Calculated properties

crystal, symmetry, case, measured, method, remark, result
MgSn3O4, Amm2, "2D sheet, 1 layer", -, LAK, doubtful, E_vac − E_CBM 2.73 eV
Bi4SnGe3O14, R-3m, -, -, SevenNet-l3i5+D3(BJ) (machine-learned potential), -, B0 184 GPa
CuAgInSn, P3m1, "(11-20) slab, 6.4 Å film", -, revPBE, -, work function Φ 4.06 eV
Mn, Fm-3m, "(110) slab, 16.1 Å film", -, GGA-PBE, doubtful, DOS within ~0.2 eV of EF 1.529 states/eV per atom
Ni3Fe, -, "(111)-oriented film, about 10 Å thick", -, GGA-PBE, -, unit-cell parameter a 5.008 Å; average distance from each atom to its closest neighbor 2.467 Å; separation of the outermost nuclei along the surface normal 8.119 Å
GeC, Imm2, "neutral H interstitial, 30-atom cell, Ge-rich", -, SevenNet-l3i5 (machine-learned potential), -, defect formation enthalpy ΔHf -0.01 eV
TiSnS4, -, "(110)-oriented film, about 8 Å thick (on the ordered crystal's own axes), with Se for the outermost S", -, LDA, -, ionization energy 6.27 eV
SnGeSi4N8, Pm, "neutral Si vacancy (site 4 of 4), 28-atom cell", -, GGA-PBE, -, net magnetic moment of the simulation cell (spin only) 4 μB
ZrMoN2, P-6m2, "(11-20) surface, 8.8 Å film", -, GGA-PBEsol, -, work function Φ 3.84 eV
GaAl2NAs2, Imm2, "(100) surface, 7.6 Å film", -, r²SCAN+D3(BJ), -, "theoretical direct gap Eg,dir 1.713 eV"
wurtzite HgSe, -, "(11-20) slab, 8.7 Å film", HgSe (F-43m): ionisation energy = 5.8 eV (photoelectric threshold), GGA-PBEsol, -, ionization energy 5.46 eV
CoCr2O4, I4_1/amd, "Co-site Sb, 1 in 4", -, GGA-PBEsol, -, net magnetic moment of the simulation cell (spin only) 16 μB; maximum spin magnetic moment on a single atom 2.818 μB
Ca3SiGe5, R3, -, -, PET-OMat-S (machine-learned potential), -, B0 52 GPa
6H-ZnS, P6_3mc, "neutral Zn vacancy (site 3 of 3), 36-atom cell", -, revPBE+D3, doubtful, net magnetic moment of the simulation cell (spin only) 0.183 μB; maximum spin magnetic moment on a single atom 0.047 μB
Cu2InGaO4, P-3m1, -, -, GGA-PBE, -, effective mass of electrons 0.45 mₑ
ScN, I4/mmm, "N-site Ge, under -3% of biaxial strain in the (001) plane, 6.25% Ge", -, GGA-PBE, -, "unit-cell parameter a 3.094 Å; unit-cell edge length c 4.718 Å; doped-site bond distance d_avg, averaged over the 6 nearest neighbours 2.412 Å; change in average atomic volume 2.535 %"